Computed values

We ran r²SCAN on the (001) surface of ZnFe2(SeO4)4 (space group P-1) and found that its adsorption energy of NO by r2SCAN is 3.28 eV.